Task: estimate the HSE06 hybrid DFT result for a nearest-neighbor N_O–Cl_O pair in m-ZrO₂ (charge +1, spin 1/2, on the O site with 3 Zr at a mean 2.09 Å and the O site with 3 Zr at a mean 2.09 Å, about C1 symmetry, nucleus: Zr with 6 O at 2.06 to 2.30 Å and 1 N at 2.16 Å, 2.16 Å from the atom with the most spin) (remark: this charge is never the stable one; the isotropic part is numerically unsure by about 3 MHz; the isotropic part lacks core polarization).
Answer: principal ⁹¹Zr hyperfine value (smallest in size) 8.85 MHz, principal ⁹¹Zr hyperfine value (middle in size) 13.9 MHz and principal ⁹¹Zr hyperfine value (largest in size) 14.7 MHz

Q: What does HSE06 hybrid DFT give for Ta on Hf's site next to Zr on Hf's site in HfO2 in Pca21 (charge -1, spin 1, about C1 symmetry, nucleus: Zr with 7 O at 2.06 to 2.32 Å, part of the defect, 3.34 Å from the atom with the most spin) (remark: hardly checked against measurements for such a metal; the isotropic part is numerically unsure by about 3 MHz; the electron may be partly the host's own; the isotropic part lacks core polarization)?
A: The principal ⁹¹Zr hyperfine value (smallest in size) is 4.29 MHz, the principal ⁹¹Zr hyperfine value (middle in size) is 5.67 MHz and the principal ⁹¹Zr hyperfine value (largest in size) is 6.64 MHz.

Task: estimate the HSE06 hybrid DFT result for a nearest-neighbor V_O–W_Hf pair in ordered Hf₀.₅Zr₀.₅O₂ in Pc (polar orthorhombic phase, Hf and Zr in alternate (001) planes, charge +3, spin 1/2, on the O site with 2 Hf and 2 Zr at a mean 2.19 Å, about C1 symmetry, nucleus: Zr with 7 O at 2.03 to 2.32 Å, 3.4 Å from the atom with the most spin) (remark: hardly checked against measurements for such a metal; the isotropic part is numerically unsure by about 3 MHz; the isotropic part lacks core polarization).
Answer: principal ⁹¹Zr hyperfine value (smallest in size) -22.9 MHz, principal ⁹¹Zr hyperfine value (middle in size) -24.1 MHz and principal ⁹¹Zr hyperfine value (largest in size) -28.0 MHz